formula	case	functional	remark	result
gas-phase reaction Ir(allyl)(chd) + NH3 → Ir(NH2)(chd) + propene	chd: 1,3-cyclohexadiene	PBE0-D3(BJ)	not checked against measurements	reaction enthalpy at 298 K 48.2 kJ/mol; reaction entropy at 298 K and 1 bar 34 J/(mol K)
gas-phase reaction Al(CH3CH(CH2)CH3)2Cp → AlCp + CH3CH(CH3)CH2CH2CH(CH3)CH3	-	rev-vdW-DF2//PBE0-D3(BJ)	not checked against measurements	reaction enthalpy at 298 K 18.0 kJ/mol